First-principles data

Q: What does transition-state theory on optB88-vdW//r²SCAN+rVV10 give for the reaction [C8H17O3P]H* + Hf(NMe2)4 → [C8H17O3P]Hf(NMe2)3* + HNMe2 (Hf(NMe2)4 = tetrakis(dimethylamido)hafnium) at a full inhibitor layer of octylphosphonic acid (bound by OctPO3H2 + NH2* → PC8H18O3* + NH3; 4.3 per nm²), less one molecule per cell, on a-Si₃N₄ with 4.3 NH₂/nm² and 4.3 NH/nm² (1.16 nm² surface unit cell, gas-phase pressure of 10 Pa) (remark: not checked against measurements; from a constrained structure, not a true saddle; its edge-sharing tetrahedra may be unusually reactive; one patch of a glass that a learned potential made; the reference layer relaxed to a lower form; the slab has a lower form; with estimated vibrations)?
A: The Ea(from adsorbed state, 250 °C) in the Arrhenius rate law is 1.14 eV, the log10(k/s⁻¹) from the adsorbed state at 250 °C is -2.5, the log10(k_rev/s⁻¹) at 250 °C is 4.8 and the decadic logarithm of the reaction probability per incident molecule at 250 °C is -13.7.

Task: estimate the transition-state theory on rev-vdW-DF2//r²SCAN+rVV10 result for the reaction Ir(MeCp)(chd) → Ir(chd)* + MeCp* (Ir(MeCp)(chd) = (1,3-cyclohexadiene)(methylcyclopentadienyl)iridium) on clean Cu(111) surface (0.88 nm² surface unit cell, gas-phase pressure of 10 Pa) (remark: this method missed its lab check on sticking probabilities).
Answer: Ea(from adsorbed state, 250 °C) in the Arrhenius rate law 0.87 eV, log10(k/s⁻¹) from the adsorbed state at 250 °C 4.3, log10(k_rev/s⁻¹) at 250 °C 0.8 and log10 of the site-normalised forward rate (s⁻¹) at 250 °C, reverse step neglected -3.3

Q: What does transition-state theory on HSE06-D3(BJ)//r²SCAN+rVV10 give for the reaction O-H* + Si3H8 → O-SiH(SiH3)2* + H2 on amorphous HfO2 with 6.7 OH per nm² (1.19 nm² cell, gas at 10 Pa) (remark: r2SCAN+rVV10 missed its lab check on sticking probabilities; one patch of a glass that a learned potential made)?
A: The Ea(from adsorbed state, 250 °C) in the Arrhenius rate law is 1.02 eV, the log10(k/s⁻¹) from the adsorbed state at 250 °C is 1.2, the log10(k_rev/s⁻¹) at 250 °C is -4.4 and the decadic logarithm of the reaction probability per incident molecule at 250 °C is -6.9.

Task: estimate the transition-state theory on HSE06-D3(BJ)//r²SCAN+rVV10 result for the reaction Ge-H* + HfCp(NMe2)3 → Ge-Hf(C5H5)(NMe2)2* + HNMe2 (HfCp(NMe2)3 = (cyclopentadienyl)tris(dimethylamido)hafnium) on Si₀.₅Ge₀.₅(100)-(2×1):H (1 H per dimer atom) (1.22 nm² surface unit cell, gas-phase pressure of 10 Pa) (remark: r2SCAN+rVV10 missed its lab check on sticking probabilities; one random arrangement of the alloy).
Answer: Ea(from adsorbed state, 250 °C) in the Arrhenius rate law 0.30 eV, log10(k/s⁻¹) from the adsorbed state at 250 °C 9.7, log10(k_rev/s⁻¹) at 250 °C 9.7 and decadic logarithm of the reaction probability per incident molecule at 250 °C -2.3

Task: estimate the transition-state theory on optB88-vdW//r²SCAN+rVV10 result for the reaction C6H15Si* + H2O → C6H16OSi + H* at a full inhibitor layer of butyl(dimethylamino)dimethylsilane (bound by SiMe2(nBu)(NMe2) + H* → SiC6H15* + C2H7N; 2.1 per nm²) on OH-terminated amorphous SiO₂ (4.1 OH nm⁻²) (1.45 nm² surface unit cell, gas-phase pressure of 10 Pa) (remark: r2SCAN+rVV10 missed its lab check on layers' densities and losses; a higher saddle may lie on the way; one patch of a glass that a learned potential made; the slab has a lower form).
Answer: Ea(from adsorbed state, 250 °C) in the Arrhenius rate law 1.36 eV, log10(k/s⁻¹) from the adsorbed state at 250 °C -0.7, log10(k_rev/s⁻¹) at 250 °C 0.7 and decadic logarithm of the reaction probability per incident molecule at 250 °C -13.7

Task: estimate the transition-state theory on optB88-vdW//r²SCAN+rVV10 result for the reaction WCl5 → WCl4* + Cl* at a full inhibitor layer of aniline (bound by aniline → C6H6N* + ½ H2; 4.5 per nm²) on bare TiN(100) slab (1.78 nm² surface unit cell, gas-phase pressure of 10 Pa) (remark: not checked against measurements; from a constrained structure, not a true saddle; its electronic state is in doubt; the adsorbed precursor is ionized, so this holds only at about one per cell; the top may be a constrained point on the way into the layer; with estimated vibrations).
Answer: Ea(from adsorbed state, 400 °C) in the Arrhenius rate law 1.52 eV and log10 of the site-normalised forward rate (s⁻¹) at 400 °C, reverse step neglected -6.7

Q: What does transition-state theory on r²SCAN+rVV10 give for the reaction [C4H9S]* + W(CO)6 → [C4H9S]W(CO)5* + CO at a full inhibitor layer of butanethiol (bound by BuSH → C4H9S* + ½ H2; 6.1 per nm²) on bare W(110) (1.48 nm² cell, gas at 10 Pa) (remark: not checked against measurements; a higher saddle may lie on the way; from a constrained structure, not a true saddle; the true top may be higher; with estimated vibrations)?
A: The Ea(from adsorbed state, 250 °C) in the Arrhenius rate law is 2.70 eV, the base-10 logarithm of the Arrhenius A factor for reaction from the adsorbed precursor state in s⁻¹ at 250 °C is 8.7, the log10(k/s⁻¹) from the adsorbed state at 250 °C is -17.3 and the decadic logarithm of the reaction probability per incident molecule at 250 °C is -31.8.

Q: What does transition-state theory on rev-vdW-DF2//r²SCAN+rVV10 give for the reaction Ru(CO)3(tmm·H)* + H2 → RuH(CO)3* + tmm·H2 on Si(100)-(2×1), with one H on each dimer atom, carrying the product of Si-H* + Ru(tmm)(CO)3 → Si-Ru(CO)3(tmm·H)* (1.18 nm² surface unit cell, gas-phase pressure of 10 Pa) (remark: not checked against measurements; the precursor's own reaction is doubtful)?
A: The Ea(from adsorbed state, 250 °C) in the Arrhenius rate law is 1.18 eV, the log10(k/s⁻¹) from the adsorbed state at 250 °C is -1.1, the log10(k_rev/s⁻¹) at 250 °C is -0.2, the Arrhenius activation energy of the gaseous product's desorption step, 250 °C is 0.96 eV, the log10[k_des(product) (s⁻¹)] at 250 °C is 8.6 and the decadic logarithm of the reaction probability per incident molecule at 250 °C is -13.4.

Q: What does transition-state theory on rev-vdW-DF2//r²SCAN+rVV10 give for the reaction HfCl4 → HfCl3* + Cl* at a full inhibitor layer of ethanol (bound by EtOH → C2H5O* + ½ H2; 7.8 per nm²) on bare cubic TaN(100), distorted (1.54 nm² cell, gas at 10 Pa) (remark: not checked against measurements; from a constrained structure, not a true saddle; its electronic state is in doubt; the ideal slab's distortion is peculiar to this cell; with estimated vibrations)?
A: The Ea(from adsorbed state, 250 °C) in the Arrhenius rate law is 3.78 eV, the log10(k/s⁻¹) from the adsorbed state at 250 °C is -24.8 and the decadic logarithm of the reaction probability per incident molecule at 250 °C is -39.3.

Task: estimate the transition-state theory on r²SCAN+rVV10 result for the reaction Ru(acac)3 → Ru(acac)2* + acac* (Ru(acac)3 = tris(acetylacetonato)ruthenium) at a full inhibitor layer of aniline (bound by aniline → C6H6N* + ½ H2; 1.9 per nm²), less one molecule per cell, on clean Ru(0001) surface (1.57 nm² surface unit cell, gas-phase pressure of 10 Pa) (remark: not checked against measurements; with estimated vibrations).
Answer: Ea(from adsorbed state, 250 °C) in the Arrhenius rate law 1.02 eV, base-10 logarithm of the Arrhenius A factor for reaction from the adsorbed precursor state in s⁻¹ at 250 °C 13.1, log10(k/s⁻¹) from the adsorbed state at 250 °C 3.3, log10(k_rev/s⁻¹) at 250 °C 9.3 and log10 of the site-normalised forward rate (s⁻¹) at 250 °C, reverse step neglected 3.2

Task: estimate the transition-state theory on HSE06-D3(BJ)//r²SCAN+rVV10 result for the reaction RuEt(CO)2* + H2 → RuH(CO)2* + C2H6 on amorphous Al2O3 with 7.2 OH per nm², carrying the product of O-H* + RuCpEt(CO)2 → O-RuEt(CO)2* + CpH (1.11 nm² cell, gas at 10 Pa) (remark: not checked against measurements; a higher saddle may lie on the way; one patch of a glass that a learned potential made; the precursor's own reaction is doubtful; the slab has a lower form).
Answer: Ea(from adsorbed state, 250 °C) in the Arrhenius rate law 0.48 eV, log10(k/s⁻¹) from the adsorbed state at 250 °C 5.2, log10(k_rev/s⁻¹) at 250 °C 2.5 and decadic logarithm of the reaction probability per incident molecule at 250 °C -7.4